First-principles data

| compound | symmetry | functional | result |
|---|---|---|---|
| LaAcMo$_{2}$N$_{6}$ | R3 | r2SCAN+D4 | strongest infrared line 305 cm⁻¹; strength of the strongest infrared line 12978 km/mol per formula unit; strength per volume of all the infrared lines 236.14 km/mol per Å³; share of the strongest infrared line in the strength of all 41 %; highest vibration at Γ, without the longitudinal shift 945 cm⁻¹ |
| CsFe(CN)$_{3}$ | R3m | r2SCAN | strongest infrared line 2122 cm⁻¹; strength of the strongest infrared line 1148 km/mol per formula unit; strength per volume of all the infrared lines 13.22 km/mol per Å³; highest vibration at Γ, without the longitudinal shift 2174 cm⁻¹ |
| Na$_{4}$Si$_{5}$N$_{8}$ | C2 | r2SCAN | strongest infrared line 927 cm⁻¹; strength of the strongest infrared line 4070 km/mol per formula unit; strength per volume of all the infrared lines 92.86 km/mol per Å³; share of the strongest infrared line in the strength of all 24 %; highest vibration at Γ, without the longitudinal shift 1084 cm⁻¹ |
| (C$_{4}$H$_{4}$N$_{2}$)(Br$_{2}$) | C2/m | r2SCAN+D4 | strongest infrared line 25 cm⁻¹; strength of the strongest infrared line 151 km/mol per formula unit; strength per volume of all the infrared lines 6.90 km/mol per Å³; share of the strongest infrared line in the strength of all 27 %; highest vibration at Γ, without the longitudinal shift 3182 cm⁻¹ |